Computed values

RbSb2Se4(001) slab [P-1], 9.3 Å thick by r²SCAN+D3(BJ)-ATM -> electron affinity 3.34 eV
YCuMo2O8 [P-1] by PBEsol (remark: doubtful: the cell's symmetry or starting geometry may have kept it from a lower structure) -> onset of strong absorption (10 per μm) 1.597 eV, reflectance at 589 nm 27.58 %, refractive index at 589 nm 2.552, extinction coefficient at 589 nm 1.216
LaYRu2Si2 [P4mm], substitutional zirconium on the yttrium site (ZrY), 1-in-4 replacement by HSEsol -> density of states within about 0.4 eV of the Fermi level 0.472 states/eV per atom
TiV5(110) slab [C2/m], 7.3 Å thick by r2SCAN -> density of states within about 0.2 eV of the Fermi level 1.143 states/eV per atom